First-principles data

crystal	space group	case	method	result
IrTiBa	P4/nmm, No. 129	Ir-193 Moessbauer spectrometry	r²SCAN	quadrupolar splitting for Ir 0.32 mm/s; electric field gradient V_zz at Ir 2.09 ×10²¹ V/m²; η of the EFG at Ir 0.00
Ba2AuGaP	P21/m	197Au Mössbauer spectrum	r²SCAN+rVV10	quadrupolar splitting for Au 5.05 mm/s; electric field gradient V_zz at Au 43.2 ×10²¹ V/m²; η of the EFG at Au 0.80
SrIrCuGa	R3m	193Ir Mössbauer spectrum	r²SCAN	quadrupolar splitting for Ir 3.47 mm/s; electric field gradient V_zz at Ir 22.5 ×10²¹ V/m²; η of the EFG at Ir 0.00
AuCs6H3F2	C2/m, No. 12	Au-197 Moessbauer spectrometry	r²SCAN+rVV10	quadrupolar splitting for Au 0.27 mm/s; electric field gradient V_zz at Au 2.39 ×10²¹ V/m²; η of the EFG at Au 0.55
Zn2Ir4TiMg	P4/mmm, No. 123	Ir-193 Moessbauer spectrometry	r²SCAN	quadrupolar splitting for Ir -0.38 mm/s; electric field gradient V_zz at Ir -2.44 ×10²¹ V/m²; η of the EFG at Ir 0.32
Sn2AuPdBa	P4/nmm, No. 129	Au-197 Moessbauer spectrometry	r²SCAN	quadrupolar splitting for Au -0.19 mm/s; electric field gradient V_zz at Au -1.82 ×10²¹ V/m²; η of the EFG at Au 0.00
Au2Pd5Ta	I4/mmm, No. 139	Au-197 Moessbauer spectrometry	r²SCAN	quadrupolar splitting for Au 0.19 mm/s; electric field gradient V_zz at Au 1.75 ×10²¹ V/m²; η of the EFG at Au 0.00
AuCu2Pt5Y2	P4/mbm, No. 127	Au-197 Moessbauer spectrometry	r²SCAN	quadrupolar splitting for Au -1.31 mm/s; electric field gradient V_zz at Au -12.3 ×10²¹ V/m²; η of the EFG at Au 0.00